First-principles data

Crystal, Space group, Method, Result
Mg₂MoSe₃, "P1, #1", r2SCAN+rVV10, crystallographic density Dx 4.96 g/cm^3; decomposition energy ΔEd (compound minus competing phases) 96 meV/atom; E_coh 4.03 eV atom⁻¹
Y₂Ru₂Al, "Immm, #71", r²SCAN, volume 20.0 Å3/atom